Calculated properties

crystal, space group, case, method, remark, result, measured
CoPdFe₆Pt₂Ni₆, Cm, -, r2SCAN meta-GGA, -, total magnetic moment per atom 1.58 μB/atom, -
C₄H₅N₃O₂, P1, "+2% [010] uniaxial strain, lateral dimensions fixed", r2SCAN+D3(BJ), -, calculated minimum direct band gap 2.453 eV, -
K6OSe2, P-3m1, -, r2SCAN meta-GGA, -, volume per atom 28.6 Å³ per atom, -
C₆H₉N₃S₂, P2₁, pressure: 1.5 GPa, DD-RSH-CAM, -, calculated minimum direct band gap 4.013 eV, -
Sr₄GeSeI₂, P2/m, -, PBE0, -, calculated minimum direct band gap 1.339 eV; median of the optical transition energies 5.163 eV, -
Pb₄STe₃, R3̄m, under biaxial strain of -3% in the (0001) plane, PET-MAD-S 1.6 (machine-learned potential), -, volume per atom 32.0 Å³ per atom, -
Ti₄AuC₂As, P6̄m2, -, vdW-DF2, doubtful: it includes the strain energy of another functional's geometry, formation energy -0.70 eV per atom, -
Mg2Si3, Pnnm, -, PET-OMAD-S (machine-learned potential), without LO-TO splitting, highest phonon wavenumber at q = 0 (without LO–TO splitting) 410 cm-1, -
SnTiBr₆, C2/m, -, rev-vdW-DF2, without LO-TO splitting, highest phonon wavenumber at q = 0 (without LO–TO splitting) 234 cm-1, -
NbPtS2Se2, Cm, -, r2SCAN+D3(BJ), -, volume per atom 20.6 Å³ per atom, -
LaF₃, P6₃/mmc, uniaxially strained by -1% along [0001], GW (G₀W₀@PBEsol), -, calculated VBM–CBM gap 10.69 eV, unstrained LaF3 (P-3c1): band gap 10.0 eV (approximate)
Ni₁₀AlGaAs₂, I4/mmm, -, HSEsol, -, volume per atom 11.5 Å³ per atom, -